DFT results

- clean (110) face of GaAs, neutral Cd atom on Ga's site, 1.35 nm² surface cell: r²SCAN+rVV10 net Bader charge on the Cd atom in the outermost atomic layer 0.50 e, QTAIM charge of the Cd atom in the second atomic layer 0.50 e, Cd Bader charge, third atomic layer 0.51 e, net Bader charge of the cadmium atom in the fourth atomic layer 0.52 e, q_Bader(Cd), sixth atomic layer 0.52 e
- Si–N bond cleavage in SiF3-N(CH3)SiH3 (a cluster model of SiCN) by OH⁻ in aqueous solution, 1 M etchant, 3 more waters treated explicitly, associative channel: PBE0-D3(BJ)/SMD//B3LYP-D4 (remark: this method missed its lab check; in ωB97M-V/SMD it lies below a neighboring minimum, so is no barrier from that side) ΔG(TS3, H transfer) vs. separated reactants at 25 °C -25.9 kJ mol⁻¹, ΔG(TS4) vs. separated reactants (Si–N cleavage, 25 °C) -39.0 kJ mol⁻¹
- (101) surface of α-cristobalite SiO2 with 4.9 Q³ silanols/nm², band of the rock of CH3 bonded to C (mixed with the O-C stretch of CH2 bonded to C and O; C-C stretch of CH3 bonded to C; the 2nd highest in wavenumber of 3 such; one mode per cell) at the reacting site after the step O-H* + Hf(OEt)4 → O-Hf(OEt)3* + EtOH, cell area 1.6 nm²: GGA-PBEsol (remark: such values missed their lab check in r2SCAN+rVV10; the product may have lower forms) wave number (harmonic) 1085 cm^-1
- amorphous Ga-Zn oxide (Ga:Zn = 2:1), O atom (bonded to 3 Ga; 2.81 Å from the defect) at an O vacancy holding one H (charge -1; as H on metal; the missing O was bonded to 2 Ga and 1 Zn; nearest metals Ga at 1.4 Å, Zn at 1.8 Å, Ga at 2.2 Å, Ga at 3.1 Å and Ga at 3.2 Å): HSE06 on r²SCAN geometries (remark: such values missed their lab check; a learned potential made the glass; metals trap two of the electrons) oxygen-17 quadrupolar coupling C_Q 5.78 MHz
- Si(100)-(2×1), with one OH and one H on each dimer, and every OH on the same side of the row, band of the antisymmetric deformation of CH3 bonded to Si (6 modes per cell) at the reacting site after the step O-H* + SiMe3(NMe2) → O-SiMe3* + HNMe2, 1.2 nm² cell: GGA-PBEsol (remark: not checked against measurements; the product may have lower forms) infrared band strength per cell for out-of-plane polarisation 7.3 km/mol
- amorphous In-Ga-Zn oxide (In:Ga:Zn = 2:3:1), O atom (bonded to 1 In, 1 Ga and 1 Zn; 2.72 Å from the defect) at interstitial H (charge -1; as a hydroxyl; nearest metals Ga at 2.5 Å, In at 2.7 Å, Ga at 2.9 Å, In at 2.9 Å and Ga at 3.1 Å): r²SCAN (remark: such values missed their lab check; a learned potential made the glass; metals trap two of the electrons, and in HSE06 such forms are almost never as stable as charge +1) oxygen-17 quadrupolar coupling C_Q 4.15 MHz, η_Q 0.59
- monoclinic HfO2 (P2_1/c), Mg–C defect pair (MgHf–CO), charge -2, on the O site with 3 Hf at 2.04 to 2.14 Å, atom: C with 1 O at 1.59 Å and 3 Hf at 2.15 to 2.33 Å, part of the defect: PBEsol ΔSCF on r²SCAN geometries (remark: such values missed their lab check) C 1s core-level binding energy shift relative to interstitial C in charge state +4 -9.51 eV
- cubic C (Fd-3m), C-site Ge impurity at the 90-degree Shockley partial dislocation, Burgers vector 1/6⟨112⟩, line along ⟨110⟩, glide plane (111), core structure: glide set, with the double-period reconstruction, one defect per 10.1 Å of line: r²SCAN (remark: not checked against measurements) (0/-1) transition level above the bulk valence band maximum for the defect at the dislocation core 3.56 eV
- InSb (F-43m) at a substitutional O doping level of 9.0×10²⁰ cm⁻³ (Sb-site dopant fraction x = 6.25%), ordered doping with neutral centers, lattice parameters constrained to undoped r2SCAN+rVV10 values, excluding spin-orbit coupling: r²SCAN (remark: not checked against measurements) calculated E_g (undoped host) 0.112 eV
- amorphous indium zinc oxide with an atomic In:Zn ratio of 1:2, O atom (bonded to 1 In and 3 Zn; 3.73 Å from the defect) at an O vacancy (charge 0; the missing O was bonded to 2 In and 1 Zn; nearest metals In at 1.6 Å, Zn at 1.6 Å, In at 2.1 Å, Zn at 2.9 Å and Zn at 3.2 Å): r²SCAN (remark: such values missed their lab check; a learned potential made the glass) oxygen-17 quadrupolar coupling C_Q 2.78 MHz, η_Q 0.83
- gas-phase silylation Pt(MeCp)(CH3)3 + SiHCl3 → Pt(SiCl3)(MeCp)(CH3)2 + CH4: transition-state theory with Eckart tunneling on PW6B95-D3(BJ)//ωB97X-D3(BJ) (remark: not checked against measurements; part of the path wasn't followed, so the barrier may be higher) log10 k at 100 °C (high-pressure limit, k in cm³ molecule⁻¹ s⁻¹) -33.3, log10 k at 200 °C (high-pressure limit, k in cm³ molecule⁻¹ s⁻¹) -29.5, log10 k at 300 °C (high-pressure limit, k in cm³ molecule⁻¹ s⁻¹) -27.0, log10 k at 400 °C (high-pressure limit, k in cm³ molecule⁻¹ s⁻¹) -25.2
- orthorhombic (Pca2_1) Hf0.5Zr0.5O2(001) ferroelectric capacitor with O-terminated IrO2(100) electrodes at zero bias, 8 cation planes thick, ordered alloy, rutile IrO2 strained to fit the film, abrupt single-domain model, polarization counted from cubic fluorite, with 1/2 O removed for each outermost cation at its top interface, polarized away from the top interface: PBEsol on r²SCAN+rVV10 geometries (remark: not checked against measurements; the reference film became distorted at an interface) top-contact Schottky barrier for electrons minus that of the stoichiometric contact -1.08 eV